Computed values

Calculations on tetragonal HfRhPd2 (space group P4/mmm, no. 123) with DFT-r2SCAN yield a nearest-neighbour Hf–Rh distance of 2.77 angstrom and a minimum Pd–Pd interatomic distance of 2.77 angstrom.
Calculations on ScPt2Cu (space group Pmmm) with DFT-r2SCAN yield a nearest-neighbour Pt–Cu distance of 2.70 angstrom and a nearest-neighbour Sc–Pt distance of 2.77 angstrom.
Calculations on SrNbO3 (space group R-3c) with DFT-r2SCAN yield a nearest-neighbour Nb–O distance of 2.02 angstrom and a nearest-neighbour Sr–O distance of 2.66 angstrom.
With DFT-r2SCAN, we obtain for monoclinic Y4FeAg (space group C2/c, no. 15) a nearest-neighbour Y–Fe distance of 2.79 angstrom and a nearest-neighbour Y–Ag distance of 3.05 angstrom.
Calculations on hexagonal Y3Zr4 (space group P63/m, no. 176) with DFT-r2SCAN yield a minimum Zr–Zr interatomic distance of 3.20 angstrom and a nearest-neighbour Y–Zr distance of 3.28 angstrom.
Calculations on tetragonal Zr4PtAg (space group P4/mmm, no. 123) with DFT-r2SCAN yield a nearest-neighbour Zr–Pt distance of 2.88 angstrom and a nearest-neighbour Zr–Ag distance of 3.02 angstrom.
Calculations on orthorhombic RbLiAmO3 (space group Cmcm, no. 63) with DFT-r2SCAN yield a nearest-neighbour Li–O distance of 1.91 angstrom, a nearest-neighbour Am–O distance of 2.23 angstrom and a nearest-neighbour Rb–O distance of 3.01 angstrom.
Calculations on monoclinic Ti4V2In3C3 (space group C2/c, no. 15) with DFT-r2SCAN yield a nearest-neighbour V–C distance of 2.04 angstrom, a nearest-neighbour Ti–C distance of 2.12 angstrom and a nearest-neighbour Ti–In distance of 2.96 angstrom.